Simulation summary

Q: What does r²SCAN give for Hf2Ti2S7Se (Cm) (remark: doubtful)?
A: The CBM effective mass is 0.53 m_e.